{"formula": "Pd2PtFe9", "sg": "P4/mmm", "case": "under biaxial strain of -0.5% in the (001) plane", "xc": "PBEsol", "net magnetic moment [μB/atom]": 2.09}
{"formula": "MnFeCo3Pd3", "sg": "Pmmm", "xc": "PBE", "net magnetic moment [μB/atom]": 1.43}
{"formula": "FeKSe2", "sg": "C2/c", "case": "under biaxial strain of +1.5% in the (001) plane", "xc": "PBE", "remark": "not the ground state", "net magnetic moment [μB/atom]": 0.73}
{"formula": "RuMnAs", "sg": "P-62m", "case": "P = 3 GPa", "xc": "PBEsol", "net magnetic moment [μB/atom]": 1.30, "lab value": "RuMnAs (Fe2P type, P-62m) at ambient pressure: saturation moment per atom 1.3 μB"}
{"formula": "MnNBr", "sg": "P-6m2", "xc": "rVV10", "remark": "not the ground state", "net magnetic moment [μB/atom]": 1.33}
{"formula": "CrCdTe2", "sg": "R3m", "xc": "SCAN", "net magnetic moment [μB/atom]": 1.00}
{"formula": "PbTiCl6", "sg": "Pmma", "xc": "HSE06", "net magnetic moment [μB/atom]": 0.08}
{"formula": "Pt2MnSr2O7", "sg": "P-421m", "xc": "r2SCAN", "net magnetic moment [μB/atom]": 0.25}
{"formula": "vacancy-ordered double perovskite cesium hexachloromolybdate(IV)", "xc": "PBE", "net magnetic moment [μB/atom]": 0.22}
{"formula": "CrMoSi2", "sg": "P21", "case": "under biaxial strain of -1.6% in the (001) plane", "xc": "PBE", "remark": "doubtful", "net magnetic moment [μB/atom]": 0.31}
{"formula": "CoMnLi2As2", "sg": "P-4m2", "case": "+1.6% strain along [100], no Poisson relaxation", "xc": "PBE", "remark": "doubtful", "net magnetic moment [μB/atom]": 0.24}
{"formula": "WMnSrBaO6", "sg": "F-43m", "case": "P = 4 GPa", "xc": "PBEsol+U", "net magnetic moment [μB/atom]": 0.49}
{"formula": "LaCoF6", "sg": "P42/mcm", "xc": "r2SCAN", "net magnetic moment [μB/atom]": 0.50}
{"formula": "Ga2Mn2Ca", "sg": "I4/mmm", "xc": "PBE", "net magnetic moment [μB/atom]": 1.10}
{"formula": "MnNb2B2", "sg": "P4/mbm", "xc": "r2SCAN", "net magnetic moment [μB/atom]": 0.13}
{"formula": "C14 Laves phase Fe2Ti", "xc": "PBE", "remark": "doubtful", "net magnetic moment [μB/atom]": 0.86}
{"formula": "Mn3S4", "sg": "Fd-3m", "xc": "PBE", "net magnetic moment [μB/atom]": 0.43}
{"formula": "H4MnO2BrCl", "sg": "Cm", "case": "+1.5% strain along [010], no Poisson relaxation", "xc": "PBE", "net magnetic moment [μB/atom]": 0.56}
{"formula": "ErCsSe4", "sg": "P4/nbm", "case": "under uniaxial strain of +0.8% in the [001] direction", "xc": "PBEsol", "remark": "not the ground state", "net magnetic moment [μB/atom]": 0.45}
{"formula": "Cu3SnO4", "sg": "P2/m", "case": "P = 1.5 GPa", "xc": "r2SCAN", "net magnetic moment [μB/atom]": 0.12}
{"formula": "BiGdCa2O6", "sg": "Fm-3m", "xc": "PBE+U", "net magnetic moment [μB/atom]": 0.70}
{"formula": "chromium oxybromide", "case": "isolated sheet, biaxial strain ε∥ = +1.5%", "xc": "optB86b-vdW", "net magnetic moment [μB/atom]": 1.00}
{"formula": "L12 Ni3Cu", "case": "P = 6 GPa", "xc": "LDA (VWN)", "remark": "doubtful", "net magnetic moment [μB/atom]": 0.31}
{"formula": "PdCuNi2Co2", "sg": "P3m1", "case": "under uniaxial strain of +2% in the [0001] direction", "xc": "PBE", "net magnetic moment [μB/atom]": 0.84}